Calculated properties

As3Ga3In2P2 [Imm2, No. 44], ε = -4.5% along [001], all other strain components zero
functional: CHGNet 0.3.0 (machine-learned potential)
total energy per atom referenced to zero strain: 9.860 meV per atom
σ (uniaxial, tension positive): -2.900 GPa

MgZn [Pm-3m, No. 221]
functional: DFT-PBEsol
unit-cell parameter a: 3.256 Å
crystal density: 4.316 g/cm^3
average nearest-neighbor distance: 2.819 Å
distance from magnesium to the closest atom in its first coordination shell: 2.819 Å
longest Mg bond length in the first coordination shell: 2.819 Å

GaAl5P6 [P3m1]
functional: DFT-PBE
theoretical minimum direct band gap: 1.979 eV

Ge2Pd6Si [P-6, No. 174], +1.5% (0001) biaxial strain
functional: BLYP
N(E) within ~0.2 eV of EF: 0.218 states/eV per atom